First-principles data

Ba4AgSbTe2 [I4/mmm] / a learned potential, on a structure that the potential relaxed and DFT didn't / volume after relaxation with a machine-learning interatomic potential instead of DFT: 42.19 Å3/atom / MLFF formation energy E_form of the MLFF-optimised structure without DFT re-optimisation: -1.378 eV per atom / ML-potential decomposition energy (negative if stable, structure relaxed by the potential and not by DFT): 116 meV atom⁻¹
orthorhombic NiPt2Si6(031) surface [No. 71], NM calculation / r2SCAN meta-GGA / surface energy γ: 0.91 J/m²
Bi7Ge6SbO24 [R3] / HSE06 hybrid DFT / ΔHf: -1.48 eV per atom
orthorhombic Cs2PtSe2 [No. 71] / r2SCAN+rVV10 / theoretical density: 6.51 g/cc / E_hull (compound itself excluded from the hull): -71 meV atom⁻¹ / E_coh: 3.69 eV per atom
tetragonal Ba2H4Pd [No. 139] / r2SCAN+rVV10 / cell volume per atom: 17.4 Å3/atom
monoclinic Ce24CsO48 [No. 12] / r2SCAN meta-GGA (remark: the magnetic order is undecided) / net magnetization: 0.01 Bohr magnetons per atom
ZnInAl2AsSe4 [P1] / r2SCAN+rVV10 / cell volume per atom: 24.8 Å3/atom
tetragonal AlAs32Cd7Mg8MoSn15 [No. 81] / r2SCAN+rVV10 (remark: the magnetic order is undecided) / net magnetization: 0.02 Bohr magnetons per atom
tetragonal BiO4Sc(100) surface [No. 109], on: anion / r2SCAN meta-GGA / ΔE_H* (anion site): -2.36 eV
cubic K17Na12 [No. 217] / r2SCAN meta-GGA / cell volume per atom: 58.7 Å3/atom
orthorhombic CuHf2N4Sc [No. 65] / HSE06 hybrid DFT / computed bandgap energy: 0.00 eV
orthorhombic N3TiZr2 [No. 71] / r2SCAN meta-GGA / theoretical density: 6.68 g/cc / E_hull (compound itself excluded from the hull): 64 meV atom⁻¹ / E_coh: 6.95 eV per atom / N(EF): 0.38 per eV per atom
triclinic Ba8O23Pd8 [No. 2] / HSE06 hybrid DFT / computed bandgap energy: 2.14 eV
tetragonal AlCoTa2W6 [No. 123] / r2SCAN meta-GGA (remark: the magnetic order is undecided) / highest magnetic moment on any atom: 1.67 μ_B / magnetic polarization J: 0.17 T / magnitude of the spin polarization at the Fermi level: 2 % / energy advantage of parallel spin alignment over the best alternative arrangement: 3 meV per magnetic atom
orthorhombic B2GaVW [No. 59] / r2SCAN meta-GGA / cell volume per atom: 10.6 Å3/atom
trigonal bismuth uranate [No. 164] / r2SCAN meta-GGA / theoretical density: 9.99 g/cc / E_hull (compound itself excluded from the hull): 22 meV atom⁻¹ / E_coh: 5.21 eV per atom